Within r2SCAN+rVV10, La5Fe2B6 (R-3m) is found to have a density of 6.53 g/cm³, an energy above competing phases of 18 meV/atom, a cohesive energy of 5.64 eV/atom and a states at Fermi level of 0.41 per eV per atom. LiNb$_2$O$_5$ (P-1) was studied in PBEsol+U (remark: without LO-TO splitting), where its highest zone-center phonon equals 808 cm⁻¹. Within r²SCAN, the (0001) facet of Hf$_2$ZnN (P6$_3$/mmc) is found to have a surface energy of 1.74 J/m². Within strained cells' levels (r2SCAN, without spin-orbit coupling), BiScS$_3$ (R3c) is found to have a holes' deformation potential of 0.3 eV. AsS$_2$ (P2$_1$) was studied in HSE, where its calculated band gap equals 2.06 eV. NaSrZrSbO$_6$ (F-43m) was studied in r2SCAN+rVV10, where its volume equals 13.0 Å³ per atom. Within r²SCAN, Nb2Ge (I4/mcm) is found to have a shear modulus of 95 GPa and a Young's modulus of 244 GPa. Within r²SCAN, Cu2SiSe3 (Cc) is found to have a density of 5.25 g/cm³, an energy above competing phases of 18 meV/atom and a cohesive energy of 3.70 eV/atom. When it is measured, the density is 5.237 g/cm³ (β, monoclinic, X-ray density).